DFT results

At the SG4 level, Pb5SnSe6 in P-3m1 (uniaxial [0001] strain of +1%) shows an atomic volume of 27.9 Å³ per atom.
At the DFT (PBEsol) level, Pb2IrO4 in I4/mmm shows an atomic volume of 13.9 Å³ per atom.